| compound | space group | theory | energy of formation [eV/atom] |
|---|---|---|---|
| Ra2VF6 | P21/c | r²SCAN+U | -3.70 |
| Zr3Fe2Cu | P4/mmm | r2SCAN | -0.07 |
| Pt7SnP2 | I4/mmm | r2SCAN | -0.38 |
| Ag3F4 | I-42d | r2SCAN | -1.24 |